Simulation summary

At the r2SCAN level, AgAu5Zn8 [I-4, tetragonal] shows an atomic volume of 16.4 Å³/atom.